Calculated properties

[DFT-HSE06] near-interface C dangling bond (three C–Si back bonds) in SiO2/4H-SiC(11-20) after H addition, interface 1, 0.9 Å inside the 4H-SiC (remark: one site in one model; a lower structure may be missing; this method missed its lab check): binding energy (positive if bound) relative to interstitial H 6.8 Å into the 4H-SiC (Fermi level at the VBM of 4H-SiC) = 2.79 eV, binding energy (positive if bound) relative to interstitial H 6.8 Å into the 4H-SiC (Fermi level at mid-gap of 4H-SiC) = 4.36 eV, binding energy (positive if bound) relative to interstitial H 6.8 Å into the 4H-SiC (Fermi level at the CBM of 4H-SiC) = 2.05 eV